Calculated properties

1. rhombohedral Co3Ni2AgIn2 [R3m]: DFT-r2SCAN electronic density of states near the Fermi level (within about 0.2 eV) 0.738 states/eV per atom, spin polarization ratio near the Fermi energy -60.07 %, maximum atom-resolved spin moment 1.841 Bohr magnetons
2. Hf3Ti2Se7Te3 [P3m1], on the lattice of Hf3Zr2Se7Te3: SCAN+rVV10 electronic density of states near the Fermi level (within about 0.4 eV) 0.323 states/eV per atom
3. orthorhombic Pb3Mg2Se2Te3 [Immm]: DFT-r2SCAN formation energy -0.77 eV/atom
4. Au2ZnSiSeTe3 [P1]: EV93 (remark: doubtful) effective mass of electrons 0.37 m_e
5. chalcopyrite ZnSiP2: RPA@r2SCAN formation energy -0.40 eV/atom; vs lab value: formation enthalpy = -123.9 kJ/mol
6. orthorhombic Ba2ZnCd [Imm2]: DFT-PBEsol (remark: doubtful) electronic density of states near the Fermi level (within about 0.2 eV) 0.922 states/eV per atom
7. tetragonal TaAsTe [P4/nmm]: DFT-r2SCAN formation energy -0.14 eV/atom
8. monoclinic V3Hf2Ta3C8 [P2/m]: DFT-PBEsol V/N 10.4 Å³/atom
9. Cu3LaAs2 [P-3m1]: WC reflectance R at λ = 589 nm 51.72 %, RI at 589 nm 3.710, imaginary refractive index (589 nm) 2.925, RI at 193 nm 1.925, imaginary refractive index (193 nm) 2.343
10. TiCoRhSi [Cmmm], -1% biaxial strain in the (001) plane: DFT-PBEsol V/N 12.3 Å³/atom
11. monoclinic SbP5 [Cm], -4.5% (001) biaxial strain: r2SCAN+D3(BJ) electronic density of states near the Fermi level (within about 0.2 eV) 0.179 states/eV per atom, total energy per atom referenced to zero strain 35.66 meV/atom, ⟨σ_∥⟩ (tension positive) -6.365 GPa
12. trigonal V2MoS4Se2 [P3m1]: DFT-HSE06 (remark: doubtful: it includes the strain energy of another functional's geometry) formation energy -0.91 eV/atom